First-principles data

r²SCAN gives monoclinic La4In5Ge2 in No. 10 an optical reflectivity R at 450 nm of 49 %, an optical reflectivity R at 550 nm of 52 %, an optical reflectivity R at 633 nm of 53 % and an optical reflectivity R at 650 nm of 54 %. r2SCAN+rVV10 predicts that HgCdSe2 in R3m has an optical reflectivity R at 450 nm of 30 %, an optical reflectivity R at 550 nm of 26 %, an optical reflectivity R at 633 nm of 26 % and an optical reflectivity R at 650 nm of 26 %. r2SCAN+U gives Am2TiO4 in I4/mmm an optical reflectivity R at 450 nm of 17 %, an optical reflectivity R at 550 nm of 11 %, an optical reflectivity R at 633 nm of 20 % and an optical reflectivity R at 650 nm of 25 %. r²SCAN predicts that CaYNi4Sn2 in P-6m2 has an optical reflectivity R at 450 nm of 44 %, an optical reflectivity R at 550 nm of 45 %, an optical reflectivity R at 633 nm of 51 % and an optical reflectivity R at 650 nm of 53 %. r²SCAN predicts that tetragonal Y2NbIr4Si3 in No. 115 has an optical reflectivity R at 450 nm of 46 %, an optical reflectivity R at 550 nm of 43 %, an optical reflectivity R at 633 nm of 46 % and an optical reflectivity R at 650 nm of 46 %. r²SCAN predicts that HfZr2TiCu2 in P4mm has an optical reflectivity R at 450 nm of 61 %, an optical reflectivity R at 550 nm of 59 %, an optical reflectivity R at 633 nm of 56 % and an optical reflectivity R at 650 nm of 58 %. r²SCAN predicts that tetragonal Sc2HfIr5B2 in No. 127 has an optical reflectivity R at 450 nm of 47 %, an optical reflectivity R at 550 nm of 47 %, an optical reflectivity R at 633 nm of 50 % and an optical reflectivity R at 650 nm of 50 %. r²SCAN predicts that hexagonal CaAg2 in No. 191 has an optical reflectivity R at 450 nm of 74 %, an optical reflectivity R at 550 nm of 74 %, an optical reflectivity R at 633 nm of 72 % and an optical reflectivity R at 650 nm of 71 %. r²SCAN gives orthorhombic Zr2Cu3Ga in No. 69 an optical reflectivity R at 450 nm of 48 %, an optical reflectivity R at 550 nm of 58 %, an optical reflectivity R at 633 nm of 59 % and an optical reflectivity R at 650 nm of 59 %. r²SCAN gives orthorhombic SrIrAs2 in No. 63 an optical reflectivity R at 450 nm of 40 %, an optical reflectivity R at 550 nm of 38 %, an optical reflectivity R at 633 nm of 44 % and an optical reflectivity R at 650 nm of 45 %. r2SCAN+rVV10 gives orthorhombic SnTe3 in No. 63 an optical reflectivity R at 450 nm of 61 %, an optical reflectivity R at 550 nm of 64 %, an optical reflectivity R at 633 nm of 62 % and an optical reflectivity R at 650 nm of 62 %. r²SCAN gives Mg6GaSi2 in Immm an optical reflectivity R at 450 nm of 70 %, an optical reflectivity R at 550 nm of 66 %, an optical reflectivity R at 633 nm of 67 % and an optical reflectivity R at 650 nm of 68 %.